Simulation summary

When a C atom (bonded to 2 H and 2 C; C-C 1.52 Å) of intact adsorbed BuSH on pristine Ir(111) (surface concentration Γ = 0.98 nm⁻²) is calculated with PBEsol ΔSCF on r2SCAN+rVV10 geometries (remark: not checked against measurements), the core-level C 1s binding-energy shift (relative to C bonded to 2 H and 2 C in gaseous BuSH, 1.52 and 1.53 Å from its heavy neighbours, after adding the adsorbate-free surface's work function) is -0.76 eV.
When the reaction Si2H6(g) + H* → Si2H5* + H2(g) (exchange with a surface group; the molecule's Si atom gives one of its own H atoms to the leaving group, and takes the surface's) at a surface Si atom on hydrogen-covered silicon (110) surface (1.25 nm² simulation cell) is calculated with r2SCAN+rVV10, the product-state bond length of the newly formed Si–Si bond is 2.36 angstrom and the length of the newly formed Si-H bond in the product is 1.48 angstrom.
We ran HSE06 on r2SCAN geometries on a Zn atom (neighbours O at 1.92, 1.96 and 1.96 Å; nearest metal Zn at 3.02 Å; 1.78 Å from the defect) at an O vacancy (charge +1; the missing O was bonded to 1 Ga and 3 Zn; nearest metals Zn at 1.8 Å, Ga at 1.8 Å, Zn at 2.4 Å, Zn at 2.7 Å and Zn at 3.3 Å) in amorphous In-Ga-Zn oxide (In:Ga:Zn = 1:3:6) (remark: not checked against measurements; a learned potential made the glass; the isotropic part lacks core polarization; this form is never the stable one in HSE06) and found that its ⁶⁷Zn isotropic hf coupling is 86.4 MHz, its ⁶⁷Zn hyperfine principal value (smallest in magnitude) is 78.6 MHz, its ⁶⁷Zn hyperfine principal value (intermediate in magnitude) is 81.5 MHz and its largest-magnitude principal value of the ⁶⁷Zn hyperfine tensor is 99.2 MHz.
We ran HSE on interstitial H in α-quartz SiO2 (P3221) (in its lowest form at each charge) (remark: not checked against measurements) and found that its strain derivative of the defect formation energy, dE_f/dε, for biaxial tension in the (001) plane, q = +1, E_F at the VBM is 9 meV/%, its lowest slope of formation energy vs. tensile strain among defect orientations, uniaxial stress along [100], charge +1, Fermi level at the valence band maximum is -4 meV/% and its upper limit over orientations of the formation energy vs. tensile strain slope, uniaxial stress along [100], charge +1, Fermi energy at the valence band edge is 9 meV/%.
When indium incorporated on the boron sublattice (In_B) in c-BP (neutral charge state) is calculated with PBEsol (partly with r2SCAN force constants) + T-matrix and Boltzmann transport (remark: the same calculation in r2SCAN missed its lab check; from a small supercell, whose images affect the defect strongly), the κ_L at 300 K with 1 × 10¹⁷ defects/cm³ is 489 W/m-K, the lattice thermal conductivity at 300 K for a defect concentration of 1 × 10¹⁸ cm⁻³ is 454 W/m-K, the lattice thermal conductivity at 300 K for a defect concentration of 1 × 10¹⁹ cm⁻³ is 332 W/m-K and the lattice thermal conductivity at 300 K for a defect concentration of 1 × 10²⁰ cm⁻³ is 138 W/m-K.
When Ti(NH2)CpCl adsorbed on N/Ti-terminated TiN(100) is calculated with optB88-vdW//rev-vdW-DF2 (remark: the same calculation in rev-vdW-DF2 missed its lab check), the ΔE_f (vs. Ti(s), CH₄(g), HCl(g), NH₃(g), H₂(g)) is 0.45 eV.
We ran GGA-PBEsol on randomly distributed Al vacancies in MoAl₅ (R3̄c) (Al-site fraction 8%, overall site fraction 6.2/100) (remark: many defects may have changed form on relaxing) and found that its rms displacement u_rms of atoms from their lattice sites is 0.26 angstrom and its largest principal strain against the perfect crystal at equal volume (in any cell, uncertain by up to 2 points) is 0.7 %.
We ran PBE0-D3(BJ)//ωB97X-D3(BJ) on the gas-phase dissociative ionization e⁻ + Mo(CNMe) → Mo + CNMe⁺ + 2 e⁻ (CNMe: methyl isocyanide) (remark: not checked against measurements; a ground state's spin is unsure) and found that its 0 K thermochemical limit for the reaction is 11.98 eV.
We ran r2SCAN+rVV10 on zinc blende GaN with Mg on 8.33% of the cation sites and Nb on 4.17% of the cation sites (stress-free, one quasi-random Ga42Mg4Nb2N48 cell) and found that its effective CN of N is 3.9 and its average first-shell bond length of N is 1.953 angstrom.
We ran ωB97M-V/SMD//B3LYP-D4 on the aqueous cleavage of the Si-Cl bond of SiH2(SiH3)-Cl (a cluster model of silicon after a halogen's etch) by water (helped by HF) (3 further explicit waters, etchant at 1 mol/L, associative path) (remark: this method missed its lab check; no saddle was found, so a constrained structure stands in for it) and found that its electronic energy change from the separated reactants to the first transition state (forming the Si-O bond) is -15.3 kJ/mol.
When orthorhombic Pca2_1 Hf₀.₅Zr₀.₅O₂ with Y and Ge on 12.5% and 6.25% of the cation sites and compensating V_O on 3.12% of the O sites (zero external stress, random alloy modelled by one Hf₁₃Zr₁₃Y₄Ge₂O₆₂ SQS) is calculated with r2SCAN+rVV10, the average Bader charge per Y atom is 2.26 e, the average Bader charge per Hf atom is 2.72 e, the average Bader charge per Zr atom is 2.68 e, the average Bader charge per Ge atom is 2.48 e and the average Bader charge per O atom is -1.36 e.
We ran r²SCAN on SiGe:Ga (F-43m, [Ga] = 1.5×10²¹ cm⁻³, 6.25% of the Si sublattice) (neutral dopants arranged periodically in an ordered alloy, fixed undoped r2SCAN cell, without spin-orbit interaction) (remark: not checked against measurements) and found that its free holes per dopant is 1.